First-principles data

BEEF-vdW gives Hf3ZrIn2C2 (hafnium zirconium indium carbide) (P3m1) a calculated band gap of 0.00 eV.